r2SCAN predicts that Nb2CuAl3 (P4332, cubic) has a volume of 15 Å^3/atom.
HSE06 gives Al2BiP (I-42d, tetragonal) a calculated smallest direct band-gap energy Eg,dir of 1.45 eV.